hybrid DFT (HSE06) predicts that Ca2Si2As3P [C2] has a calculated direct gap E_g^dir of 2.15 eV, a calculated E_gap with SO coupling of 1.68 eV, a calculated density of 3.46 g/cc and an energy relative to competing phases of 64 meV per atom.